With r2SCAN+rVV10, we obtain for CsLiBa2Th4N3F13 [Cmmm] a bulk modulus of 96 GPa.